Computed values

Within DFT-r2SCAN, the F-H pair (F_O–Hᵢ) in α-beryllium oxide (charge 0) (remark: such values missed their lab check, which had only other elements) is found to have an initial-state Be 1s core-level binding-energy shift relative to the perfect crystal, averaged over 2 atoms 1.6 Å from the defect center of -0.06 eV, an initial-state ΔE_B(Be 1s), defective minus perfect crystal, for a single atom 2.1 Å from the defect centre (lower signed value of 2 site types there) of 0.18 eV, a Be 1s BE shift vs. defect-free bulk in the initial-state approximation (single atom 2.1 Å from the defect centre, higher-valued of 2 environments at this distance) of 0.26 eV, a Be 1s XPS binding energy shift from the pristine host (initial-state approximation, one atom 2.5 Å away from the defect center) of 0.30 eV, a Be 1s XPS binding energy shift from the pristine host (initial-state approximation, one atom 2.8 Å away from the defect center) of 0.15 eV and an initial-state Be 1s core-level binding-energy shift relative to the perfect crystal, averaged over 2 atoms 3.7 Å from the defect center of -0.19 eV.